First-principles data

CH3N(CH2)CCHN(CH2)CH2 adsorbed on Ni-terminated δ-Ni2Si(100) (axes b < a < c); rev-vdW-DF2; shortest adsorbate-to-substrate C–Ni bond distance: 1.91 Å; longest C–N bond in the adsorbed species: 1.46 Å; carbon–carbon bond length in the adsorbate: 1.44 Å
hexafluorobutadiene adsorbed on bare Ni(111), coverage 1.20 per nm², intact; vdW-DF2; shortest C(adsorbate)-Ni(surface) bond length: 1.96 Å